First-principles data

Task: estimate the SevenNet-l3i5 (machine-learned potential) result for a neutral native O interstitial in SrCaGa$_4$O$_8$ in #44 (28-atom cell, from the pure elements).
Answer: E$_{form}$ 1.2 eV

Task: estimate the rVV10 result for a neutral native Sb interstitial in Ti$_2$SbTe$_2$ in #166 (35-atom cell, from the pure elements).
Answer: E$_{form}$ 2.1 eV

Task: estimate the HSE06 result for a neutral Br vacancy (site 4 of 6) in CsLi2YBr6 in P1 (30-atom cell, from the pure elements).
Answer: E$_{form}$ 4.2 eV

Task: estimate the BEEF-vdW result for a neutral Y vacancy (site 1 of 2) in CaY$_3$Si$_8$ in #115 (24-atom cell, from the pure elements) (remark: doubtful: it includes the strain energy of another functional's geometry).
Answer: E$_{form}$ 2.6 eV

Task: estimate the PBEsol result for the neutral B interstitial in WRh$_7$ in #225 (32-atom cell, Rh-rich).
Answer: E$_{form}$ 0.2 eV

Task: estimate the BEEF-vdW result for a neutral Se-on-Sn antisite (next to 6 S) in Hf$_2$Sn$_2$S$_7$Se in #6 (24-atom cell, from the pure elements) (remark: doubtful: it includes the strain energy of another functional's geometry).
Answer: E$_{form}$ 2.0 eV

Task: estimate the r²SCAN+D3(BJ) result for a neutral Ti vacancy in Ti$_3$TaN in #221 (40-atom cell, from the pure elements).
Answer: E$_{form}$ 4.7 eV

Q: What does HSE06 give for a neutral Al-on-Cr antisite (site 1 of 4) in Zr$_3$Cr$_8$Al in #156 (36-atom cell, from the pure elements) (remark: doubtful: it includes the strain energy of another functional's geometry)?
A: The E$_{form}$ is -1.9 eV.

Q: What does vdW-DF3-opt2 give for a neutral Zr-on-Rh antisite in Zr$_2$MoRh in #123 (32-atom cell, from the pure elements) (remark: doubtful: it includes the strain energy of another functional's geometry)?
A: The E$_{form}$ is 2.0 eV.

Q: What does PBEsol give for a neutral native As interstitial in CaLaPd$_5$As$_2$ in #123 (36-atom cell, from the pure elements)?
A: The E$_{form}$ is 1.9 eV.

Q: What does TM give for a neutral Rh vacancy in Sr$_6$RhPt in #163 (32-atom cell, from the pure elements) (remark: doubtful: it includes the strain energy of another functional's geometry)?
A: The E$_{form}$ is 0.0 eV.

Task: estimate the r²SCAN+SOC result for a neutral native Zr interstitial in Zr$_4$Bi$_3$ in #220 (28-atom cell, Zr-rich) (remark: doubtful: it includes the strain energy of another functional's geometry).
Answer: E$_{form}$ 2.6 eV